Calculated properties

transition-state theory on r2SCAN+rVV10 predicts that the reaction RuCp2 → C10H9Ru* + H* (by C-H scission, on the surface's metal atoms; RuCp2 = bis(cyclopentadienyl)ruthenium) at a full inhibitor layer of aniline (bound by aniline → C6H6N* + ½ H2; 4.5 per nm²), less one molecule per cell, on clean TiN (100) facet (1.78 nm² supercell, gas pressure 10 Pa) (remark: not checked against measurements; an unconfirmed saddle; with estimated vibrations) has a Arrhenius activation energy of the reaction from the adsorbed state (250 °C) of 1.11 eV, a log10 of the prefactor of the reaction from the adsorbed state in s⁻¹ (250 °C) of 12.8, a log10 of the rate constant of the reaction from the adsorbed state in s⁻¹ (250 °C) of 2.1 and a log10 of the reaction probability per collision (250 °C) of -2.2.
transition-state theory on rev-vdW-DF2//r2SCAN+rVV10 predicts that the reaction HfCp(NMe2)3 → C11H22HfN3* + H* (by C-H scission; HfCp(NMe2)3 = (cyclopentadienyl)tris(dimethylamido)hafnium) at a full inhibitor layer of bis(dimethylamino)dimethylsilane (bound by SiMe2(NMe2)2 → SiC4H12N* + C2H6N*; 1.3 per nm²), less one molecule per cell, on bare W(110) surface (1.48 nm² supercell, gas pressure 10 Pa) (remark: not checked against measurements; an unconfirmed saddle; with estimated vibrations) has a Arrhenius activation energy of the reaction from the adsorbed state (250 °C) of 0.48 eV, a log10 of the rate constant of the reaction from the adsorbed state in s⁻¹ (250 °C) of 8.5, a log10 of the reverse rate constant in s⁻¹ (250 °C) of 4.7 and a log10 of the reaction probability per collision (250 °C) of 0.0.
transition-state theory on rev-vdW-DF2//r2SCAN+rVV10 gives the reaction Ru(dmpd)2 → C14H21Ru* + H* (by C-H scission; Ru(dmpd)2 = bis(2,4-dimethylpentadienyl)ruthenium) at a full inhibitor layer of bis(dimethylamino)dimethylsilane (bound by SiMe2(NMe2)2 → SiC6H17N2* + ½ H2; 1.9 per nm²) on bare Ru(0001) surface (1.57 nm² supercell, gas pressure 10 Pa) (remark: not checked against measurements; the inhibitors move aside, over an unknown barrier; with estimated vibrations) a Arrhenius activation energy of the reaction from the adsorbed state (250 °C) of 1.86 eV, a log10 of the rate constant of the reaction from the adsorbed state in s⁻¹ (250 °C) of -5.6 and a log10 of the reaction probability per collision (250 °C) of -19.3.
transition-state theory on rev-vdW-DF2//r2SCAN+rVV10 predicts that the reaction O-H* + Ru(EtCp)2 → O-Ru(EtCp)* + EtCpH (Ru(EtCp)2 = bis(ethylcyclopentadienyl)ruthenium) at a full inhibitor layer of acetic acid (bound by AcOH + OH* → C2H3O2* + H2O; 3.4 per nm²), less one molecule per cell, on a-SiO2 (4.1 OH/nm²) (1.45 nm² supercell, gas pressure 10 Pa) (remark: not checked against measurements; one patch of a glass that a learned potential made; the slab has a lower form; with estimated vibrations) has a Arrhenius activation energy of the reaction from the adsorbed state (250 °C) of 1.92 eV, a log10 of the rate constant of the reaction from the adsorbed state in s⁻¹ (250 °C) of -7.4, a log10 of the reverse rate constant in s⁻¹ (250 °C) of 6.1, a Arrhenius activation energy of desorption of the gaseous product (250 °C) of 1.12 eV, a log10 of the rate constant of desorption of the gaseous product in s⁻¹ (250 °C) of 7.0 and a log10 of the reaction probability per collision (250 °C) of -20.1.
transition-state theory on ωB97M-V//r2SCAN+rVV10 gives the reaction O-H* + Ti(NMe2)4 → O-Ti(NMe2)3* + HNMe2 (Ti(NMe2)4 = tetrakis(dimethylamido)titanium) on a-HfO2 (6.7 OH/nm²) (1.19 nm² supercell, gas pressure 10 Pa) (remark: r2SCAN+rVV10 missed its lab check on sticking probabilities; includes a rearrangement of the surface; one patch of a glass that a learned potential made; other bonds change too) a Arrhenius activation energy of the reaction from the adsorbed state (250 °C) of 0.15 eV and a log10 of the rate constant of the reaction from the adsorbed state in s⁻¹ (250 °C) of 11.1.
transition-state theory on rev-vdW-DF2//r2SCAN+rVV10 gives the reaction [C2H3O2]* + Mo(PhEt)2 → [C2H3O2]Mo(PhEt)* + PhEt (Mo(PhEt)2 = bis(ethylbenzene)molybdenum) at a full inhibitor layer of acetic acid (bound by AcOH + OH* → C2H3O2* + H2O; 5.4 per nm²), less one molecule per cell, on a-Al2O3 (7.2 OH/nm²) (1.11 nm² supercell, gas pressure 10 Pa) (remark: not checked against measurements; a higher saddle may lie on the way; an unconfirmed saddle; one patch of a glass that a learned potential made; the reference layer relaxed to a lower form; the slab has a lower form; with estimated vibrations) a Arrhenius activation energy of the reaction from the adsorbed state (250 °C) of 1.48 eV, a log10 of the rate constant of the reaction from the adsorbed state in s⁻¹ (250 °C) of -1.0 and a log10 of the reaction probability per collision (250 °C) of -15.0.
transition-state theory on rev-vdW-DF2//r2SCAN+rVV10 gives the reaction Ru(EtCp)2 → C14H17Ru* + H* (by C-H scission; Ru(EtCp)2 = bis(ethylcyclopentadienyl)ruthenium) at a full inhibitor layer of acetic acid (bound by AcOH → C2H3O2* + ½ H2; 6.8 per nm²), less one molecule per cell, on bare Co(0001) surface (1.47 nm² supercell, gas pressure 10 Pa) (remark: not checked against measurements; with estimated vibrations) a Arrhenius activation energy of the reaction from the adsorbed state (250 °C) of 1.40 eV, a log10 of the rate constant of the reaction from the adsorbed state in s⁻¹ (250 °C) of -0.4, a log10 of the reverse rate constant in s⁻¹ (250 °C) of 10.1 and a log10 of the reaction probability per collision (250 °C) of -11.6.
transition-state theory on optB88-vdW//r2SCAN+rVV10 gives the reaction Hf(OtBu)4 → C16H35HfO4* + H* (by C-H scission; Hf(OtBu)4 = tetrakis(tert-butoxo)hafnium) on clean C54-TiSi2(001) surface (1.57 nm² supercell, gas pressure 10 Pa) (remark: r2SCAN+rVV10 missed its lab check on sticking probabilities; the slab has a lower form; with estimated vibrations) a Arrhenius activation energy of the reaction from the adsorbed state (250 °C) of 0.75 eV, a log10 of the rate constant of the reaction from the adsorbed state in s⁻¹ (250 °C) of 5.0, a log10 of the reverse rate constant in s⁻¹ (250 °C) of 9.6 and a log10 of the reaction probability per collision (250 °C) of 0.0.
transition-state theory on r2SCAN+rVV10 predicts that the reaction Hf(NMe2)4 → C8H23HfN4* + H* (by C-H scission; Hf(NMe2)4 = tetrakis(dimethylamido)hafnium) at a full inhibitor layer of aniline (bound by aniline → aniline*; 1.8 per nm²), less one molecule per cell, on bare Pt(111) surface (1.67 nm² supercell, gas pressure 10 Pa) (remark: not checked against measurements; with estimated vibrations) has a Arrhenius activation energy of the reaction from the adsorbed state (250 °C) of 0.99 eV, a log10 of the prefactor of the reaction from the adsorbed state in s⁻¹ (250 °C) of 13.1, a log10 of the rate constant of the reaction from the adsorbed state in s⁻¹ (250 °C) of 3.5, a log10 of the reverse rate constant in s⁻¹ (250 °C) of 7.2 and a log10 of the reaction probability per collision (250 °C) of 0.0.
transition-state theory on r2SCAN+rVV10 gives the reaction O-H* + Ru(tmm)(CO)3 → O-Ru(CO)3(tmm·H)* (Ru(tmm)(CO)3 = tricarbonyl(trimethylenemethane)ruthenium) at a full inhibitor layer of butanethiol (bound by BuSH + OH* → C4H9S* + H2O; 3.1 per nm²) on a-Ta2O5 (4.7 OH/nm²) (1.27 nm² supercell, gas pressure 10 Pa) (remark: not checked against measurements; one patch of a glass that a learned potential made; the slab has a lower form; with estimated vibrations) a Arrhenius activation energy of the reaction from the adsorbed state (250 °C) of 1.56 eV, a log10 of the prefactor of the reaction from the adsorbed state in s⁻¹ (250 °C) of 12.6, a log10 of the rate constant of the reaction from the adsorbed state in s⁻¹ (250 °C) of -2.4, a log10 of the reverse rate constant in s⁻¹ (250 °C) of -0.7 and a log10 of the forward rate per site in s⁻¹, ignoring the reverse reaction (250 °C) of -10.2.
transition-state theory on r2SCAN+rVV10 predicts that the reaction AlEt3 → AlEt2* + Et* (AlEt3 = triethylaluminium) at a full inhibitor layer of aniline (bound by aniline → C6H6N* + ½ H2; 2.6 per nm²), less one molecule per cell, on bare Mo(110) (1.54 nm² cell, gas at 10 Pa) (remark: not checked against measurements; an unconfirmed saddle; with estimated vibrations) has a Arrhenius activation energy of the reaction from the adsorbed state (250 °C) of 0.50 eV, a log10 of the prefactor of the reaction from the adsorbed state in s⁻¹ (250 °C) of 13.0, a log10 of the rate constant of the reaction from the adsorbed state in s⁻¹ (250 °C) of 8.3, a log10 of the reverse rate constant in s⁻¹ (250 °C) of 8.5 and a log10 of the forward rate per site in s⁻¹, ignoring the reverse reaction (250 °C) of 4.3.
transition-state theory on HSE06-D3(BJ)//r2SCAN+rVV10 predicts that the reaction [C4H12NSi]H* + Hf(NMe2)4 → [C4H12NSi]Hf(NMe2)3* + HNMe2 (Hf(NMe2)4 = tetrakis(dimethylamido)hafnium) at a full inhibitor layer of bis(dimethylamino)dimethylsilane (bound by SiMe2(NMe2)2 + 2 H* → SiC4H13N* + C2H7N; 2.0 per nm²), less one molecule per cell, on amorphous WO3 surface bearing 4.1 OH groups per square nanometer, a model of the native oxide on W metal (1.46 nm² supercell, gas pressure 10 Pa) (remark: not checked against measurements; one patch of a glass that a learned potential made; with estimated vibrations) has a Arrhenius activation energy of the reaction from the adsorbed state (250 °C) of 0.85 eV, a log10 of the rate constant of the reaction from the adsorbed state in s⁻¹ (250 °C) of 3.0, a log10 of the reverse rate constant in s⁻¹ (250 °C) of 5.8, a Arrhenius activation energy of desorption of the gaseous product (250 °C) of 0.54 eV, a log10 of the rate constant of desorption of the gaseous product in s⁻¹ (250 °C) of 10.3 and a log10 of the reaction probability per collision (250 °C) of -7.9.
transition-state theory on ωB97M-V//r2SCAN+rVV10 predicts that the reaction [C2F3O2]* + Ru(tmm)(CO)3 → [C2F3O2]Ru(tmm)(CO)2* + CO (Ru(tmm)(CO)3 = tricarbonyl(trimethylenemethane)ruthenium) at a full inhibitor layer of CF3COOH (bound by CF3COOH + NH2* → C2O2F3* + NH3; 3.4 per nm²) on non-crystalline Si3N4 with 4.3 surface NH2 and 4.3 surface NH per square nanometer (1.16 nm² supercell, gas pressure 10 Pa) (remark: not checked against measurements; an unconfirmed saddle; its edge-sharing tetrahedra may be unusually reactive; one patch of a glass that a learned potential made; the slab has a lower form; with estimated vibrations) has a Arrhenius activation energy of the reaction from the adsorbed state (250 °C) of 1.59 eV, a log10 of the rate constant of the reaction from the adsorbed state in s⁻¹ (250 °C) of -1.8, a log10 of the reverse rate constant in s⁻¹ (250 °C) of 10.3 and a log10 of the reaction probability per collision (250 °C) of -14.8.